{"compound": "α-cristobalite SiO2(101) slab with single (Q3) silanols at a coverage of 4.9 nm⁻²", "system": "surface O atom (bonded to Si, and to B of the adsorbate; 0.3 Å below the adsorbate-free surface's top heavy atom) beside the adsorbed product of the step B-O-H* + HfCl4 → B-O-HfCl3* + HCl (earlier: BCl3 binds at O-H and loses Cl as HCl, then H2O replaces the grafted group's Cl with OH, releasing HCl (twice)), 0.61 nm⁻² coverage", "method": "r2SCAN ΔSCF on r2SCAN+rVV10 geometries", "remark": "its lab check passed, but had no case like this; the product may have lower forms", "O 1s XPS binding energy referred to the vacuum level of the surface before adsorption and calibrated to a single measured peak [eV]": 538.44, "O 1s BE shift from the substrate signal [eV]": 0.47, "O 1s XPS shift due to initial-state effects, measured from the substrate's own peak [eV]": 0.34, "final-state (screening) contribution to the O 1s binding energy shift from the substrate line [eV]": 0.13}
{"compound": "hydroxylated (0001) surface of α-Al2O3 with a bridging OH density of 15.3 nm⁻²", "system": "surface O atom (bonded to H and 2 Al, and to Ti of the adsorbate; donating 2 H bonds to O; 0.1 Å below the adsorbate-free surface's top heavy atom) beside the adsorbed product of the step O-H* + O-TiCl3* → (O)2TiCl2* + HCl (earlier: TiCl4 binds at O-H and loses Cl as HCl), 0.73 nm⁻² coverage", "method": "r2SCAN ΔSCF on r2SCAN+rVV10 geometries", "remark": "its lab check passed, but had no case like this; the product may have lower forms", "O 1s XPS binding energy referred to the vacuum level of the surface before adsorption and calibrated to a single measured peak [eV]": 535.99, "O 1s BE shift from the substrate signal [eV]": 1.75, "O 1s XPS shift due to initial-state effects, measured from the substrate's own peak [eV]": 1.34, "final-state (screening) contribution to the O 1s binding energy shift from the substrate line [eV]": 0.41}
{"compound": "bare amorphous HfO2", "system": "surface O atom (bonded to 2 Hf; 0.4 Å below the surface's top heavy atom; one of 2 alike)", "method": "r2SCAN ΔSCF on r2SCAN+rVV10 geometries", "remark": "its lab check passed, but had no case like this; one small patch, and a learned potential made the glass", "O 1s core-electron binding energy (CEBE) relative to vacuum after calibration to a single measured line [eV]": 535.39, "O 1s BE shift from the substrate signal [eV]": -0.21, "O 1s XPS shift due to initial-state effects, measured from the substrate's own peak [eV]": -0.38, "final-state (screening) contribution to the O 1s binding energy shift from the substrate line [eV]": 0.17}